| Crystal | Space group | System | Theory | Remark | Result |
|---|---|---|---|---|---|
| triclinic Rb2H7P3O9 | P-1 | holes | r2SCAN + spin-orbit coupling | The holes are so heavy that they may hop rather than move in bands, which the calculation assumes | maximum PF/τ at 600 K 2.9 ×10¹⁰ W/(m K² s) |
| hexagonal Ca2Mg2CuP3 | P63/mmc | electron carriers | r2SCAN + spin-orbit coupling | The undoped crystal's own electrons and holes change the coefficient by 10 μV/K or more up to 10¹⁹ per cm³ at 900 K, and the second set's often at heavier doping and lower temperature too. Those values hang on the gap, and on giving electrons and holes the same relaxation time. r2SCAN usually makes a gap too narrow. HSE06 gives these bands a gap of 1.15 eV | maximum PF/τ at 300 K 12 ×10¹⁰ W/(m K² s); maximum PF/τ at 600 K 33 ×10¹⁰ W/(m K² s); maximum PF/τ at 900 K 63 ×10¹⁰ W/(m K² s) |
| orthorhombic IrS2 | Pnma | electron carriers | HSE06 + spin-orbit coupling | - | highest power factor normalised by the relaxation time at 300 K with a Seebeck coefficient of magnitude no less than 100 microvolts per K 4.4 ×10¹⁰ W/(m K² s) |
| hexagonal Sr2Zn2Sb2O | P63/mmc | holes | r2SCAN + spin-orbit coupling | The undoped crystal's own electrons and holes change the coefficient by 10 μV/K or more up to 10¹⁸ per cm³ at 900 K, and the second set's often at heavier doping and lower temperature too. Those values hang on the gap, and on giving electrons and holes the same relaxation time. r2SCAN usually makes a gap too narrow. HSE06 gives these bands a gap of 0.94 eV | maximum PF/τ at 300 K 2.4 ×10¹⁰ W/(m K² s) |
| W2SeS3 | P-6m2 | electrons | HSE06 + spin-orbit coupling | - | maximum PF/τ at 300 K 15 ×10¹⁰ W/(m K² s); maximum PF/τ at 600 K 43 ×10¹⁰ W/(m K² s); maximum PF/τ at 900 K 72 ×10¹⁰ W/(m K² s) |
| monoclinic Na2P2S6 | P21/m | electron carriers | HSE06 + spin-orbit coupling | - | maximum PF/τ at 600 K 15 ×10¹⁰ W/(m K² s); maximum PF/τ at 900 K 16 ×10¹⁰ W/(m K² s) |
| tetragonal Ba4Bi2O | I4mm | electron carriers | r2SCAN + spin-orbit coupling | The undoped crystal's own electrons and holes change the coefficient by 10 μV/K or more up to 10¹⁸ per cm³ at 600 K and up to 10¹⁹ at 900 K, and the second set's often at heavier doping and lower temperature too. Those values hang on the gap, and on giving electrons and holes the same relaxation time. r2SCAN usually makes a gap too narrow. HSE06 gives these bands a gap of 0.49 eV | maximum PF/τ at 600 K 16 ×10¹⁰ W/(m K² s) |
| trigonal AgMgAlF6 | P-31c | holes | r2SCAN + spin-orbit coupling | The holes are so heavy that they may hop rather than move in bands, which the calculation assumes | maximum PF/τ at 300 K 19 ×10¹⁰ W/(m K² s) |
| monoclinic Sn2SiS4 | P21/c | holes | HSE06 + spin-orbit coupling | - | maximum PF/τ at 900 K 29 ×10¹⁰ W/(m K² s) |
| margarite (CaAl4Si2O10(OH)2) | - | electron carriers | r2SCAN + spin-orbit coupling | - | maximum PF/τ at 300 K 2.8 ×10¹⁰ W/(m K² s); maximum PF/τ at 600 K 7.4 ×10¹⁰ W/(m K² s); maximum PF/τ at 900 K 13 ×10¹⁰ W/(m K² s) |
| trigonal WMo2Se2S4 | P3m1 | holes | HSE06 + spin-orbit coupling | - | highest power factor normalised by the relaxation time at 600 K with a Seebeck coefficient of magnitude no less than 100 microvolts per K 12 ×10¹⁰ W/(m K² s) |
| hexagonal Al5C3N | P63/mmc | holes | r2SCAN + spin-orbit coupling | - | maximum PF/τ at 300 K 12 ×10¹⁰ W/(m K² s); maximum PF/τ at 600 K 37 ×10¹⁰ W/(m K² s); maximum PF/τ at 900 K 60 ×10¹⁰ W/(m K² s) |
| hexagonal Zr2NiAs2 | P63/mmc | electron carriers | HSE06 + spin-orbit coupling | - | maximum PF/τ at 300 K 4.7 ×10¹⁰ W/(m K² s) |
| triclinic TeSe | P1 | electron carriers | r2SCAN + spin-orbit coupling | The undoped crystal's own electrons and holes change the coefficient by 10 μV/K or more up to 10¹⁸ per cm³ at 600 K and up to 10¹⁹ at 900 K, and the second set's often at heavier doping and lower temperature too. Those values hang on the gap, and on giving electrons and holes the same relaxation time. r2SCAN usually makes a gap too narrow. HSE06 gives these bands a gap of 0.86 eV | highest power factor normalised by the relaxation time at 600 K with a Seebeck coefficient of magnitude no less than 100 microvolts per K 39 ×10¹⁰ W/(m K² s) |
| ZnC4O4·2H2O | C2/c | holes | HSE06 + spin-orbit coupling | The holes are so heavy that they may hop rather than move in bands, which the calculation assumes | maximum PF/τ at 300 K 8.4 ×10¹⁰ W/(m K² s); maximum PF/τ at 600 K 9.4 ×10¹⁰ W/(m K² s); maximum PF/τ at 900 K 9.8 ×10¹⁰ W/(m K² s) |
| hexagonal Ba(ClO4)2·3H2O | P63/m | holes | r2SCAN + spin-orbit coupling | The holes are so heavy that they may hop rather than move in bands, which the calculation assumes | maximum PF/τ at 900 K 8.4 ×10¹⁰ W/(m K² s) |
| CaZnSi2O6 clinopyroxene | - | holes | HSE06 + spin-orbit coupling | - | maximum PF/τ at 300 K 11 ×10¹⁰ W/(m K² s); maximum PF/τ at 600 K 16 ×10¹⁰ W/(m K² s); maximum PF/τ at 900 K 19 ×10¹⁰ W/(m K² s) |
| trigonal Bi4SiSe7 | P-3m1 | electron carriers | HSE06 + spin-orbit coupling | - | maximum PF/τ at 300 K 1.9 ×10¹⁰ W/(m K² s); maximum PF/τ at 600 K 5.0 ×10¹⁰ W/(m K² s); maximum PF/τ at 900 K 12 ×10¹⁰ W/(m K² s) |
| 27R-SiC | R3m | electrons | HSE06 + spin-orbit coupling | - | maximum PF/τ at 300 K 8.2 ×10¹⁰ W/(m K² s); maximum PF/τ at 600 K 17 ×10¹⁰ W/(m K² s); maximum PF/τ at 900 K 38 ×10¹⁰ W/(m K² s) |
| rhombohedral BiInSe3 | R3m | electron carriers | HSE06 + spin-orbit coupling | - | maximum PF/τ at 300 K 5.8 ×10¹⁰ W/(m K² s) |
| orthorhombic Sr2InAlS5 | Cmc21 | holes | HSE06 + spin-orbit coupling | - | maximum PF/τ at 600 K 24 ×10¹⁰ W/(m K² s); maximum PF/τ at 900 K 31 ×10¹⁰ W/(m K² s) |
| TiP-type HfP | P63/mmc | electron carriers | r2SCAN + spin-orbit coupling | The undoped crystal's own electrons and holes change the coefficient by 10 μV/K or more up to 10²¹ per cm³ at 300 K, up to 10²¹ at 600 K and up to 10²¹ at 900 K, and the second set's often at heavier doping and lower temperature too. Those values hang on the overlap, and on giving electrons and holes the same relaxation time. r2SCAN can close a real gap | maximum PF/τ at 300 K 4.6 ×10¹⁰ W/(m K² s) |
| triclinic ZnMoO4 | P-1 | holes | r2SCAN + spin-orbit coupling | The holes are so heavy that they may hop rather than move in bands, which the calculation assumes | maximum PF/τ at 300 K 3.6 ×10¹⁰ W/(m K² s); maximum PF/τ at 600 K 4.1 ×10¹⁰ W/(m K² s); maximum PF/τ at 900 K 4.6 ×10¹⁰ W/(m K² s) |
| monoclinic Ba2TiO4 | P21/c | holes | r2SCAN + spin-orbit coupling | - | maximum PF/τ at 300 K 6.0 ×10¹⁰ W/(m K² s); maximum PF/τ at 600 K 8.6 ×10¹⁰ W/(m K² s); maximum PF/τ at 900 K 9.4 ×10¹⁰ W/(m K² s) |